First-principles data

Task: estimate the transition-state theory on HSE06-D3(BJ)//r2SCAN+rVV10 result for the reaction AsH3(g) → AsH2* + H* (dissociative adsorption; AsH2 goes to the Si atom and H to the Ge atom) at the two atoms of one dimer (bare Si and bare Ge) on clean Si(001)-2×1 (2.36 nm² cell) (remark: r2SCAN+rVV10 missed its lab check on barriers).
Answer: log10 of the number of barrier crossings per second per free site from the gas at 1 Torr, 600 °C 4.6, log10 of the number of barrier crossings per second per free site from the gas at 1 Torr, 800 °C 4.3, log10 of the number of barrier crossings per second per free site from the gas at 1 Torr, 1000 °C 4.1, log10 of the rate constant in s⁻¹ from the adsorbed state at 400 °C 7.0, log10 of the rate constant in s⁻¹ from the adsorbed state at 600 °C 8.3 and log10 of the rate constant in s⁻¹ from the adsorbed state at 800 °C 9.1

Task: estimate the rev-vdW-DF2//r2SCAN+rVV10 result for the reaction Si(nBu)(OH)3 → C4H11O3Si* + H* (by O-H scission, opening one of the surface's Si-O bonds; Si(nBu)(OH)3 = butyltrihydroxysilane) on amorphous SiO2 with 4.1 OH per nm² (1.45 nm² cell) (remark: r2SCAN+rVV10 missed its lab check on barriers; one patch of a glass that a learned potential made; the slab has a lower form).
Answer: activation energy E$_{a}$ referenced to the adsorbed state 1.02 eV and E$_{TS}$ relative to the separated reactants -0.28 eV

Q: What does HSE06-D3(BJ)//r2SCAN+rVV10 give for the reaction Pb (adatom) + Ge (top layer) → Pb (top layer) + Ge (adatom) (an adatom's exchange into the top layer) on clean Ge-terminated Si(001)-(2×1) (2.36 nm² surface cell) (remark: not checked against measurements)?
A: The reaction energy (negative = exothermic) is 0.76 eV and the reaction energy for forming the product at the most favourable site found is 0.35 eV.

Task: estimate the r2SCAN + T-matrix and Boltzmann transport result for a chromium-on-indium substitution in c-indium oxide (C2-symmetric In site, charge +1, 2 unpaired electrons, no free-carrier scattering, 1e20 defects/cm³) (remark: this method missed its lab check on dopants that give free carriers; leaves out scattering by the defect's spin or reorientation).
Answer: κ$_{L}$ (300 K, defect mass perturbation only) 13.1 W/(m K)

Task: estimate the r2SCAN+rVV10 result for an inhibitor layer of pyridine (bound by pyridine → C5H4N* + ½ H2) on Pt (111), bare (1.67 nm² surface unit cell, packing density 0.6 molecules/nm²).
Answer: mean C-Pt bond length to the surface 1.97 Å, mean N-Pt bond length to the surface 2.03 Å, average Bader charge on each molecule's largest adsorbed fragment 0.04 e and change in the cell's dipole moment from the uninhibited surface (positive if its positive end points outward) 0.87 e Å

Q: What does DFT (PBEsol) give for yttrium and scandium co-doped monoclinic Hf$_{0.5}$Zr$_{0.5}$O$_{2}$ (P21/c) on 3.12% and 3.12% of cation sites respectively, with 1.56% of O sites vacant for charge compensation (cell and ions relaxed to zero stress, single Hf$_{15}$Zr$_{15}$YScO$_{63}$ SQS cell) (remark: not checked against measurements)?
A: The mean optical dielectric constant is 5.06.

Task: estimate the r2SCAN meta-GGA result for the fluorine–titanium complex ($\mathrm{F_{O}}$–$\mathrm{Ti_{Hf}}$) in o-hafnium oxide [No. 29] (lowest-energy structure taken separately for each charge) (remark: the supercell may bias an open shell's anisotropy; not checked against measurements).
Answer: P$_{min}$ (q = -1, E$_{F}$ at VBM), lowest principal value of the elastic dipole tensor P$_{ij}$ (P > 0 for expansion) -0.2 eV, intermediate principal value of the force dipole tensor (elastic dipole, positive for dilation of the crystal) in the -1 charge state, E$_{F}$ at the valence band top 3.0 eV and P$_{1}$ in the -1 charge state for E$_{F}$ = E$_{v}$ (elastic dipole principal values ordered P$_{1}$ ≥ P$_{2}$ ≥ P$_{3}$, positive for dilatation of the crystal) 7.0 eV

Q: What does r2SCAN+rVV10 give for atomic O adsorbed on bare zinc-blende ZnS(110) (coverage 0.82 per nm²) (remark: a bond of the surface opens)?
A: The deformation energy of the surface is 1.00 eV, the interaction energy of the deformed adsorbate and surface is -4.00 eV, the nonlocal dispersion contribution to the adsorption energy is -0.07 eV, the change in vibrational zero-point energy (ZPE) due to adsorption is 0.08 eV and the highest-frequency harmonic mode of the adsorbate is 811 cm^-1.

Q: What does rev-vdW-DF2 on r2SCAN+rVV10 geometries give for single Ti atom on suspended pristine single-layer 1H-WSe$_{2}$, 6% biaxial tension applied (remark: the same calculation in r2SCAN+rVV10 missed its lab check)?
A: The E$_{b}$ at the lowest-energy site, relative to the free atom (positive = bound) is 4.86 eV.

Q: What does RPBE-D3//r2SCAN+rVV10 give for SiMe3Cl adsorbed on amorphous Al2O3 with 7.2 OH per nm² (coverage 0.90 per nm², intact) (remark: not checked against measurements; one small patch, and a learned potential made the glass; the surface is metastable, as it has a lower form; at best metastable, as a reacted form is lower in r2SCAN+rVV10)?
A: The adsorption energy E$_{ads}$ (negative = exothermic) is -0.68 eV.

Task: estimate the RPBE//rev-vdW-DF2 result for the reaction Co(CH3CH(CH2)NC(CH3)NCH(CH3)CH3)(iPr-amd)* → Co(iPr-amd)* + CH3CH(CH2)NC(CH3)NCH(CH3)CH3* on Al/Co-terminated CoAl(110) (iPr-amd: N,N'-diisopropylacetamidinate) (remark: this method puts whole depositions too far uphill; the program warned about an electronic state).
Answer: reaction energy relative to isolated adsorbed species, without coadsorbate interactions -1.05 eV

Q: What does r2SCAN meta-GGA give for an O atom (bonded to 2 Ga and 1 Zn; 3.24 Å from the defect) at an O vacancy holding one H (charge -1; as H on metal; the missing O was bonded to 3 Ga; nearest metals Ga at 1.3 Å, Ga at 2.0 Å, Ga at 2.4 Å, Ga at 3.0 Å and Ga at 3.5 Å) in non-crystalline Ga-Zn oxide of metal composition Ga:Zn = 5:1 (remark: such values missed their lab check; a learned potential made the glass; metals trap two of the electrons, and in HSE06 such forms are almost never as stable as charge +1)?
A: The nuclear quadrupole coupling constant C_Q of ¹⁷O is 5.73 MHz and the η$_{Q}$ is 0.54.